DFT results

formula  space group  system  method  a-axis lattice constant [Å]  c lattice constant [Å]  D_calc [g/cm3]  average distance from each atom to its closest neighbor [Å]  distance from manganese to the closest atom in its first coordination shell [Å]  maximum first-shell Mn–neighbour separation r_max [Å]
SrMnBi2  I-4m2, #119  [110] axis strained uniaxially by +1.5%  GGA-PBEsol  4.537  22.18  8.157  3.045  2.785  2.785